First-principles data

An Ag_{Si} center in Si₂CN₄ (Aea2, No. 41) was studied in hybrid DFT (HSE06), where its maximum stable charge state, q_max equals 2 e and its minimum stable charge state equals -3 e. A Nb_{La} center in rhombohedral AlLaO₃ (R-3c, No. 167) was studied in hybrid DFT (HSE06), where its maximum stable charge state, q_max equals 2 e. Within r²SCAN with HSE06 band edges, a Gd_{Hf} center in ZrHfO₄ (P2₁, No. 4) (an ordered alloy) (remark: the carriers may be the host's own; a charge may not be stable; this method missed its lab check) is found to have a maximum stable charge state, q_max of 1 e. Within r²SCAN+rVV10 with HSE06 band edges, a Nb_{Cd} center in zinc-blende CdTe (remark: a further charge may be stable; a charge may not be stable) is found to have a maximum stable charge state, q_max of 2 e. Within hybrid DFT (HSE06), a Be_{Zr} center in ZrSiO₄ (I4₁/amd, No. 141) (remark: a charge may not be stable) is found to have a maximum stable charge state, q_max of 3 e. A Ga_{Mg} center in Zn₇MgSe₈ (F-43m, No. 216) (an ordered alloy) was studied in hybrid DFT (HSE06) (remark: this method missed its lab check), where its maximum stable charge state, q_max equals 1 e and its minimum stable charge state equals 0.00 e. A Bi_{C} center in B₄C (Cm, No. 8) (on the 2a site with 6 B neighbours at a mean 1.74 Å) was studied in DD-RSH-CAM (remark: this method missed its lab check), where its maximum stable charge state, q_max equals 1 e and its minimum stable charge state equals -1 e. Within hybrid DFT (HSE06), a Rh_{Ga} center in AlGa₇As₈ (F-43m, No. 216) (an ordered alloy, on the 4a site with 4 As neighbours at a mean 2.46 Å) is found to have a maximum stable charge state, q_max of 1 e. A Li_{Al} center in AlIn₃As₄ (P-43m, No. 215) (an ordered alloy) was studied in hybrid DFT (HSE06) (remark: a further charge may be stable), where its maximum stable charge state, q_max equals 0.00 e and its minimum stable charge state equals -2 e. A C_{Sb} center in Al₂SbAs (P-4m2, No. 115) (an ordered alloy) was studied in r²SCAN+rVV10 with HSE06 band edges (remark: this method missed its lab check), where its maximum stable charge state, q_max equals 0.00 e and its minimum stable charge state equals -1 e. Within hybrid DFT (HSE06), a Gd_{Ce} center in fluorite CeO₂ (remark: not checked against measurements) is found to have a maximum stable charge state, q_max of 3 e and a minimum stable charge state of -1 e. Within DD-RSH-CAM, a Nᵢ center in Al₃GaP₄ (P-43m, No. 215) (an ordered alloy) (remark: a lower state may be missing; a charge may not be stable; this method missed its lab check) is found to have a maximum stable charge state, q_max of 2 e. A Ca_{Mg} center in CdMg₃Te₄ (P-43m, No. 215) (an ordered alloy) was studied in DD-RSH-CAM (remark: a charge may not be stable; a further charge may be stable), where its maximum stable charge state, q_max equals 2 e and its minimum stable charge state equals 0.00 e. A B_{S} center in galena (PbS) was studied in hybrid DFT (HSE06) (remark: a charge may not be stable; a further charge may be stable; this method missed its lab check), where its maximum stable charge state, q_max equals 3 e and its minimum stable charge state equals -3 e. Sc on Sb's site in orthorhombic Sb2Se3 (Pnma) (on the 4c site with 5 Se neighbours at a mean 2.84 Å) was studied in r²SCAN+rVV10 with HSE06 band edges (remark: a charge may not be stable; a further charge may be stable), where its maximum stable charge state, q_max equals 2 e and its minimum stable charge state equals 0.00 e. An As_{O} center in Aurivillius-phase Ta₂Bi₂SrO₉ (Cmc2₁, No. 36) (on the 8b site with 1 Ta neighbours at a mean 1.89 Å) was studied in r²SCAN with HSE06 band edges (remark: this method missed its lab check), where its maximum stable charge state, q_max equals 7 e and its minimum stable charge state equals -1 e.